First-principles data

1. free-standing (10-10)-cut membrane of corundum-structured Al2O3 (R-3c) comprising 12 cationic layers, top and bottom surfaces each with 3 HF added per 62 Å², Miller indices of the 4.8 × 4.8 × 13.0 Å cell: r2SCAN+rVV10 (remark: not checked against measurements) cation-plane spacing d(1–2), numbered from the outermost plane, mean of top and bottom 1.384 Å, cation-plane spacing d(2–3), numbered from the outermost plane, mean of top and bottom 1.404 Å, cation-plane spacing d(3–4), numbered from the outermost plane, mean of top and bottom 1.363 Å, cation-plane spacing d(4–5), numbered from the outermost plane, mean of top and bottom 1.375 Å, cation-plane spacing d(5–6), numbered from the outermost plane, mean of top and bottom 1.369 Å, cation-plane spacing d(6–7), numbered from the outermost plane, mean of top and bottom 1.375 Å
2. a free-standing (210) film of 3 cation layers cut from antipolar orthorhombic (Pbca) ZrO2, indexed on a 10.1 × 5.3 × 5.1 Å cell, bare: r2SCAN+rVV10 (remark: not checked against measurements; it may have no barrier to the lower form; only metastable) interlayer spacing between cation layers 1 and 2 (numbered from the surface with the higher vacuum level) 2.198 Å, interlayer spacing between cation layers 2 and 3 (numbered from the surface with the higher vacuum level) 1.316 Å
3. free-standing (101) slab of nonpolar orthorhombic (Pbcn) Hf0.5Zr0.5O2 with 12 cation layers, hkl relative to a 4.9 Å × 5.7 Å × 5.2 Å cell, alternating Hf and Zr cation planes, unpassivated: r2SCAN+rVV10 (remark: not checked against measurements) interlayer spacing between cation layers 1 and 2 (numbered from the surface with the higher vacuum level) 0.868 Å, interlayer spacing between cation layers 2 and 3 (numbered from the surface with the higher vacuum level) 2.199 Å, interlayer spacing between cation layers 3 and 4 (numbered from the surface with the higher vacuum level) 1.692 Å, interlayer spacing between cation layers 4 and 5 (numbered from the surface with the higher vacuum level) 1.862 Å, interlayer spacing between cation layers 5 and 6 (numbered from the surface with the higher vacuum level) 1.735 Å, interlayer spacing between cation layers 6 and 7 (numbered from the surface with the higher vacuum level) 1.844 Å
4. a free-standing (111) film of 5 cation layers cut from cubic P-43m HfO2, at -6% biaxial strain, bare, held to its symmetry: r2SCAN+rVV10 (remark: not checked against measurements; keeps its phase only while its symmetry is held) separation of cation layers 1 and 2 (layer 1 at the face with positive polarization charge) 3.162 Å, separation of cation layers 2 and 3 (layer 1 at the face with positive polarization charge) 3.247 Å, separation of cation layers 3 and 4 (layer 1 at the face with positive polarization charge) 3.242 Å, separation of cation layers 4 and 5 (layer 1 at the face with positive polarization charge) 3.238 Å
5. free-standing (100) film of 5 cation layers cut from body-centred tetragonal (P42/mnm) ZnO, clean slab, indexed to a 5.5 × 5.5 × 3.3 Å bulk cell: r2SCAN+rVV10 (remark: not checked against measurements) cation-plane spacing d(1–2), numbered from the outermost plane, mean of top and bottom 2.622 Å, cation-plane spacing d(2–3), numbered from the outermost plane, mean of top and bottom 2.716 Å
6. 4-cation-layer unsupported (101) slab of anatase TiO2 (space group I41/amd), biaxially strained by +2%, no adsorbates: r2SCAN+rVV10 (remark: not checked against measurements) cation-plane spacing d(1–2), numbered from the outermost plane, mean of top and bottom 3.461 Å, cation-plane spacing d(2–3), numbered from the outermost plane, mean of top and bottom 3.433 Å
7. a free-standing (100) film of 8 cation layers cut from rock salt (Fm-3m) MgO, 2×2 cell, with 4 HF taken up on each face per 35 Å² cell: r2SCAN+rVV10 (remark: not checked against measurements; it may have no barrier to the lower form; sensitive to the arrangement of H; only metastable) interlayer spacing between cation layers 1 and 2 (numbered from the surface with the higher vacuum level) 2.264 Å, interlayer spacing between cation layers 2 and 3 (numbered from the surface with the higher vacuum level) 2.072 Å, interlayer spacing between cation layers 3 and 4 (numbered from the surface with the higher vacuum level) 2.100 Å, interlayer spacing between cation layers 4 and 5 (numbered from the surface with the higher vacuum level) 2.095 Å, interlayer spacing between cation layers 5 and 6 (numbered from the surface with the higher vacuum level) 2.096 Å, interlayer spacing between cation layers 6 and 7 (numbered from the surface with the higher vacuum level) 2.092 Å
8. free-standing wurtzite (P6_3mc) GaN(0001) slab with 4 cation layers, bare, faces named by its polarization as cut: r2SCAN+rVV10 (remark: not checked against measurements; the film left that phase as it relaxed, and what it became depends on the search) separation of cation layers 1 and 2 (layer 1 at the face with positive polarization charge) 2.445 Å, separation of cation layers 2 and 3 (layer 1 at the face with positive polarization charge) 2.540 Å, separation of cation layers 3 and 4 (layer 1 at the face with positive polarization charge) 2.446 Å